Calculated properties

Compound; Space group; Case; Method; Volume [Å³/atom]
CuNiSe2; #156; -2% (0001) biaxial strain; r²SCAN; 18